{"formula": "Ni15Ti4O24", "sg": "P-3m1", "xc": "r2SCAN+U", "shear modulus [GPa]": 81, "Young's modulus [GPa]": 213}
{"formula": "zincblende cadmium selenide", "xc": "PBEsol", "mean surface energy of the equilibrium shape [J/m²]": 0.345, "share of the equilibrium shape on its main form of face [%]": 97, "flatness of the equilibrium shape": 1, "elongation of the equilibrium shape": 1, "sphericity of the equilibrium shape": 0.91, "formation energy of a 5 nm particle [eV per atom]": -0.492}